First-principles data

KCrTe2 (R-3m, #166) by rMS-RPBEl → maximum atom-resolved spin moment 3.286 μB
LaCrSe3 (Pnma, #62), (010) facet, 5.9 Å thick film by DFT-r2SCAN → maximum atom-resolved spin moment 3.177 μB
Sr2Fe2OSe2F2 (I4/mmm) by DFT-HSE06 → maximum atom-resolved spin moment 3.461 μB
SrMn2SiGe (Cmcm) by optB86b-vdW (remark: doubtful: the result may owe much to the strain of another method's geometry) → maximum atom-resolved spin moment 3.140 μB
BaReF6 (R-3m, #166), (11-20) facet, 11.2 Å thick film by DFT-PBEsol → maximum atom-resolved spin moment 1.687 μB
ilmenite NiTiO3 (R-3, #148), (11-20) facet, 10.0 Å thick film by DFT-HSE06 (remark: not the ground state) → maximum atom-resolved spin moment 1.745 μB
FePd2O6, two-dimensional crystal by HISS → maximum atom-resolved spin moment 2.223 μB
VTaO4 (P2_1/c, #14), (001) facet, 10.0 Å thick film by DFT-r2SCAN → maximum atom-resolved spin moment 1.661 μB